First-principles data

Al4Ba2In3Sn (P-4m2, no. 115) | r²SCAN | ρλ along the worst axis: 116 ×10⁻¹⁶ Ω m²
SrAu3Ga2 (C2/m) | r²SCAN | ρλ along the worst axis: 32.3 ×10⁻¹⁶ Ω m²